{"formula": "rhombohedral Ca2Pd3Ga", "sg": "R-3m", "case": "Ca-site Ta, 12.5% Ta-doped", "xc": "r2SCAN+SOC", "density of states within about 0.4 eV of the Fermi energy [states/eV per atom]": 0.475}
{"formula": "orthorhombic Pt4In7Fe", "sg": "Amm2", "case": "pair arrangement: intermediate", "xc": "DFT-r2SCAN", "density of states within about 0.4 eV of the Fermi energy [states/eV per atom]": 0.441, "electron spin polarization in an energy window around E_F [%]": -24.56, "total spin magnetic moment of the cell [μ_B]": 6.273, "largest atomic spin magnetic moment [μ_B]": 3.410}
{"formula": "cubic ZrTiZn4", "sg": "F-43m", "xc": "DFT-HSE06", "density of states within about 0.4 eV of the Fermi energy [states/eV per atom]": 0.306, "electron spin polarization in an energy window around E_F [%]": 2.46, "largest atomic spin magnetic moment [μ_B]": 1.604}
{"formula": "In3Ga3S8", "sg": "Imm2", "case": "neutral Ga vacancy (6-fold site), 28-atom cell", "xc": "HISS", "density of states within about 0.4 eV of the Fermi energy [states/eV per atom]": 0.076}
{"formula": "tetragonal Co3CuAl4", "sg": "P4/mmm", "case": "Al-site Ge (13-fold site), substitution level 1/16", "xc": "DFT-r2SCAN", "remark": "doubtful: the cells may be in different spin or electronic states, so their differences needn't come from the stated change", "density of states within about 0.4 eV of the Fermi energy [states/eV per atom]": 0.310, "total spin magnetic moment of the cell [μ_B]": 2.834}
{"formula": "triclinic SrPt5Sb", "sg": "P-1", "xc": "DFT-HSE06", "density of states within about 0.4 eV of the Fermi energy [states/eV per atom]": 0.481}
{"formula": "tetragonal CaMgY2", "sg": "P4mm", "case": "neutral vacancy on the Y sublattice (next to 4 Ca and 8 Y), 32-atom simulation cell", "xc": "DFT-r2SCAN", "density of states within about 0.4 eV of the Fermi energy [states/eV per atom]": 1.281}
{"formula": "NbTe2", "sg": "P-6m2", "xc": "rVV10", "density of states within about 0.4 eV of the Fermi energy [states/eV per atom]": 0.813}
{"formula": "Ni31Si12", "sg": "P321", "case": "neutral Ni vacancy (site 8 of 8), 43-atom cell", "xc": "AM05", "density of states within about 0.4 eV of the Fermi energy [states/eV per atom]": 0.696}
{"formula": "monoclinic Hf7TiC8", "sg": "C2/m", "xc": "DFT-PBEsol", "density of states within about 0.4 eV of the Fermi energy [states/eV per atom]": 0.150, "Voigt–Reuss–Hill shear modulus [GPa]": 185.6, "polycrystalline Young's modulus (Hill) [GPa]": 445.7, "Poisson's ratio (Voigt–Reuss–Hill average)": 0.201}
{"formula": "hexagonal LaAuAs", "sg": "P63/mmc", "xc": "r2SCAN+SOC", "density of states within about 0.4 eV of the Fermi energy [states/eV per atom]": 0.599}
{"formula": "Co3In2O8", "sg": "C2/m", "xc": "DFT-PBEsol", "density of states within about 0.4 eV of the Fermi energy [states/eV per atom]": 0.618, "electron spin polarization in an energy window around E_F [%]": -32.36, "largest atomic spin magnetic moment [μ_B]": 0.341}
{"formula": "tetragonal Nb3B2", "sg": "P4/mbm", "xc": "SOGGA", "density of states within about 0.4 eV of the Fermi energy [states/eV per atom]": 0.304}
{"formula": "tetragonal La2TiIr3Si4", "sg": "P-4m2", "case": "neutral vacancy on the Si sublattice (site 3 of 3), 30-atom simulation cell", "xc": "SOGGA", "density of states within about 0.4 eV of the Fermi energy [states/eV per atom]": 0.710}
{"formula": "rhombohedral Nb3Ti5C8", "sg": "R3m", "case": "Ti-site Sc (site 4 of 5), 20% Sc-doped", "xc": "DFT (LDA)", "density of states within about 0.4 eV of the Fermi energy [states/eV per atom]": 0.271}
{"formula": "trigonal Pt5Se9Te", "sg": "P3m1", "case": "neutral vacancy on the Se sublattice (site 6 of 9), 60-atom simulation cell", "xc": "MS-B86bl", "density of states within about 0.4 eV of the Fermi energy [states/eV per atom]": 0.254}
{"formula": "monoclinic Ta3RhCo8", "sg": "P2/m", "case": "Ta-site Nb (next to 10 Co and 2 Rh), substitution level 1/6", "xc": "DFT-r2SCAN", "density of states within about 0.4 eV of the Fermi energy [states/eV per atom]": 0.804}
{"formula": "orthorhombic La4Ga3Sn", "sg": "Pmm2", "case": "Ga-site Ge (site 1 of 3), substitution level 1/12", "xc": "DFT-r2SCAN", "density of states within about 0.4 eV of the Fermi energy [states/eV per atom]": 0.840}
{"formula": "CrB-type ScSi", "case": "Sc-site Hf, substitution level 1/14", "xc": "DFT-HSE06", "density of states within about 0.4 eV of the Fermi energy [states/eV per atom]": 0.368}
{"formula": "D022 TiAl3", "sg": "I4/mmm", "case": "Ti-site Sb, 11.1% Sb-doped", "xc": "DFT-PBEsol", "density of states within about 0.4 eV of the Fermi energy [states/eV per atom]": 0.413}
{"formula": "orthorhombic Au3Ag", "sg": "Cmmm", "case": "Ag-site Li, substitution level 1/8", "xc": "r2SCAN+SOC", "density of states within about 0.4 eV of the Fermi energy [states/eV per atom]": 0.272}
{"formula": "Ti2ZrMoSe8", "case": "neutral vacancy on the Se sublattice (next to 1 Mo and 2 Ti) in a sheet, 24-atom simulation cell", "xc": "DFT-HSE06", "density of states within about 0.4 eV of the Fermi energy [states/eV per atom]": 0.092, "electron spin polarization in an energy window around E_F [%]": 18.13, "total spin magnetic moment of the cell [μ_B]": 6, "largest atomic spin magnetic moment [μ_B]": 2.108}
{"formula": "CoPdNi6", "sg": "Cmmm", "xc": "DFT-PBEsol", "density of states within about 0.4 eV of the Fermi energy [states/eV per atom]": 1.383, "electron spin polarization in an energy window around E_F [%]": -65.28, "largest atomic spin magnetic moment [μ_B]": 1.823}
{"formula": "MgAg2Sn", "sg": "P4/mmm", "case": "Al substituting for Sn, 1 in 8", "xc": "TM", "density of states within about 0.4 eV of the Fermi energy [states/eV per atom]": 0.299}
{"formula": "hexagonal NdH3O3", "sg": "P63/m", "xc": "DFT-PBEsol", "density of states within about 0.4 eV of the Fermi energy [states/eV per atom]": 0.797, "electron spin polarization in an energy window around E_F [%]": 100, "largest atomic spin magnetic moment [μ_B]": 2.927}
{"formula": "Ti3AlC2", "sg": "P63/mmc", "xc": "DFT-r2SCAN", "density of states within about 0.4 eV of the Fermi energy [states/eV per atom]": 0.297}
{"formula": "trigonal Ta3Co6AsP5", "sg": "P31m", "case": "pair arrangement: intermediate", "xc": "HSE03", "density of states within about 0.4 eV of the Fermi energy [states/eV per atom]": 0.406}
{"formula": "L12 Ni3Al", "case": "neutral interstitial C, 32-atom simulation cell", "xc": "DFT-PBEsol", "density of states within about 0.4 eV of the Fermi energy [states/eV per atom]": 0.883, "total spin magnetic moment of the cell [μ_B]": 0.003, "largest atomic spin magnetic moment [μ_B]": 0.000}
{"formula": "La2Pd5P2", "sg": "P4/mmm", "case": "neutral P interstitial, 36-atom cell", "xc": "DFT-PBEsol", "density of states within about 0.4 eV of the Fermi energy [states/eV per atom]": 0.327}
{"formula": "hexagonal Hf2Mo3Si", "sg": "P63/mmc", "xc": "DFT-r2SCAN", "density of states within about 0.4 eV of the Fermi energy [states/eV per atom]": 0.677}
{"formula": "hexagonal TaRu3", "sg": "P63/mmc", "xc": "DFT-HSE06", "density of states within about 0.4 eV of the Fermi energy [states/eV per atom]": 0.858}
{"formula": "tetragonal Ti2IrRhCo2Al2", "sg": "P-4m2", "case": "neutral Al-on-Co antisite (site 1 of 2), 32-atom simulation cell", "xc": "HSE03", "density of states within about 0.4 eV of the Fermi energy [states/eV per atom]": 0.261, "electron spin polarization in an energy window around E_F [%]": 92.32, "total spin magnetic moment of the cell [μ_B]": 8, "largest atomic spin magnetic moment [μ_B]": 1.641}